Computed values

According to HSE06 hybrid DFT, RbDyO2 (R-3m) (remark: 4f levels left out) has a calculated E_g (direct) of 5.25 eV and a calculated electronic band gap E_g with SOC included of 5.02 eV.